First-principles data

Au1 Bi1 Ca2 (space group P21/m) was studied in hybrid DFT (HSE06), where its B (HSE06) equals 42 GPa, its shear modulus (HSE06) equals 26 GPa and its HSE06 Young's modulus equals 65 GPa.